r2SCAN+rVV10 gives Na2Cu(C3H2O3N3)4·6H2O in P-1, #2 (remark: the magnetic order is undecided) a largest atomic moment of 0.66 μB, a magnetisation of 0.02 T and a lead of parallel spins over the best other order of 0.0 meV per magnetic atom.
DFT-r2SCAN gives a (101)-oriented surface of orthorhombic perovskite SrNbO3 a work function of 2.8 eV.